A Sn-for-Se substitution (SnSe) in triclinic Ge4SeS3 in P-1 was studied in r2SCAN+rVV10, against HSE06's band edges, where its defect's donor level, below the conduction-band bottom equals 1.40 eV, its defect's acceptor level, above the valence-band top equals 0.87 eV, its defect's deepest level, from the nearer band edge equals 0.76 eV, its peak of the defect's emission equals 0.66 eV and its defect's classical barrier to capture equals 0.50 eV.